| formula | space group | system | theory | result |
|---|---|---|---|---|
| Pb$_{5}$Se$_{6}$Sn | No. 164 | +1% [0001] uniaxial strain | HSE06 hybrid DFT | theoretical minimum direct band gap 0.599 eV; energy difference ΔE with respect to the unstrained lattice -0.109 meV per atom; applied uniaxial stress (σ > 0 for tension) 0.534 GPa |
| C$_{5}$FeSe$_{5}$ | No. 15 | +2% biaxial strain parallel to (100), zero out-of-plane strain | r²SCAN+rVV10 | theoretical minimum direct band gap 1.885 eV |
| Al$_{2}$GaO$_{6}$Sc | No. 164 | - | DFT (PBEsol) | theoretical minimum direct band gap 3.373 eV |
| C$_{5}$H$_{12}$N$_{2}$S | No. 14 | under 1 GPa pressure | HSE06+D3(BJ) | theoretical minimum direct band gap 5.180 eV; harmonic mean of the directional hole effective masses 3.201 m_0 |